DFT results

compound; symmetry; system; functional; result; measured
CaNi2Ga2; I4/mmm; -; r²SCAN; "lattice parameter a 4.098 Å; c-axis length 9.781 Å"; -
W5Mo2C7; P-6m2; Zr substituting for W (site 1 of 3), 20% Zr; r²SCAN; "lattice parameter a 2.950 Å; c-axis length 20.01 Å; mean distance between the dopant and its 6 nearest neighbours 2.351 Å; relative change in mean atomic volume 3.222 %"; -
Mg5CuZn4; P4/mmm; -; r²SCAN; "lattice parameter a 3.210 Å; c-axis length 16.38 Å"; -
FePd6In; P4/mmm; Ru substitutional on Fe, 1/4 substitution; r²SCAN; "lattice parameter a 3.946 Å; c-axis length 7.828 Å; mean distance between the dopant and its 12 nearest neighbours 2.751 Å; relative change in mean atomic volume 0.371 %"; -
K2UO4; I4/mmm; -; HSE; "lattice parameter a 4.345 Å; c-axis length 13.17 Å; volumetric mass density 5.079 g/cm^3; mean nearest-neighbour distance 2.209 Å; minimum distance between any two atoms 1.895 Å"; a = 4.332, c = 13.138 Å (K2NiF4 type)
ScPt7; Fm-3m; -; r²SCAN; lattice parameter a 7.923 Å; -
UScS3; Cmcm; Mn substitutional on Sc, 1/6 substitution; GGA-PBEsol; "lattice parameter a 3.649 Å; b 11.94 Å; c-axis length 8.901 Å; mean distance between the dopant and its 6 nearest neighbours 2.489 Å; relative change in mean atomic volume -1.149 %"; -
VIr2Co; P4/mmm; Ti substituting for V, 1 in 8; r²SCAN; "lattice parameter a 3.769 Å; c-axis length 3.620 Å; mean distance between the dopant and its 12 nearest neighbours 2.659 Å; relative change in mean atomic volume 0.478 %"; -